DFT results

Ta2W3C5 (space group Amm2, no. 38), neutral vacancy on the Ta sublattice, 30-atom supercell, elemental reference states by PET-OMat-S (machine-learned potential) → defect formation energy 6.03 eV
In2Al2PAs3 (space group Amm2, no. 38), neutral Al interstitial, 32-atom supercell, elemental reference states by GGA-PBEsol → defect formation energy 2.96 eV
LaCu4AsP2 (space group P4/nmm, no. 129), neutral vacancy on the As sublattice, 32-atom supercell, elemental reference states by r2SCAN+SOC (remark: doubtful: it includes the strain energy of another functional's geometry) → defect formation energy 2.11 eV
Zr5RuSb3 (space group P63/mcm, no. 193), neutral vacancy on the Sb sublattice, 36-atom supercell, elemental reference states by optB88-vdW (remark: doubtful: it includes the strain energy of another functional's geometry) → defect formation energy 2.68 eV